1. monoclinic Al8Se7S [Pm], I_Se (site 5 of 7), 1 out of 14: DFT-LDA (remark: doubtful: it includes the strain energy of another functional's geometry) substitutional energy 1.11 eV
2. rhombohedral Sc2InGaO6 [R3], Ge_Ga, 1 out of 4: SevenNet-0 (machine-learned potential) substitutional energy 1.08 eV
3. Mo4S3Te5 [Pm], Br substituting for S (site 3 of 3), 1 in 6: rev-vdW-DF2 substitutional energy 1.27 eV
4. ZrTiC2 [R-3m], Hf substituting for Ti, 1 in 7: DFT (PBEsol) substitutional energy -0.18 eV
5. rhombohedral Ca2Mg3Si [R-3m], Al_Si, 1 out of 4: SevenNet-0 (machine-learned potential) substitutional energy 0.20 eV
6. hexagonal LaMg2Al3 [P6/mmm], Zn_Mg, 1 out of 12: DFT (PBE) (remark: doubtful: it includes the strain energy of another functional's geometry) substitutional energy -0.34 eV
7. hexagonal HfZr [P-6m2], Sc_Hf, 1 out of 18: DFT (PBEsol) substitutional energy -0.12 eV
8. orthorhombic PtPdSi2 [Pmn21], Ga_Si (site 1 of 2), 1 out of 16: PET-MAD-S 1.6 (machine-learned potential) substitutional energy -0.41 eV
9. rhombohedral InCu3O2 [R-3m], N_O, 1 out of 8: MACE-MPA-0 (machine-learned potential) substitutional energy 2.48 eV
10. rock-salt titanium monocarbide [Fm-3m], Ta_Ti, 1 out of 16: AM05 (remark: doubtful: it includes the strain energy of another functional's geometry) substitutional energy -0.05 eV
11. antifluorite Rh2As, P_As, 1 out of 8: r2SCAN+rVV10 (remark: doubtful: it includes the strain energy of another functional's geometry) substitutional energy -0.85 eV
12. BaMg14Ga [Amm2], Cd substituting for Mg (site 1 of 7), 1 in 28: DFT-LDA substitutional energy -0.23 eV
13. rhombohedral Hf2Zr2CN3 [R3m], Se_N (next to 3 Hf and 3 Zr), 1 out of 12: DFT (PBE) substitutional energy 4.35 eV
14. β-silicon nitride, S_N (site 1 of 2), 1 out of 16: DFT (PBE) substitutional energy 4.91 eV
15. 4H-zinc sulphide, Bi_Zn (site 1 of 2), 1 out of 16: DFT (PBEsol) substitutional energy 3.48 eV
16. trigonal Hf2S3Se [P3m1], In_Hf (next to 6 S), 1 out of 8: r2SCAN+D3(BJ) substitutional energy 4.71 eV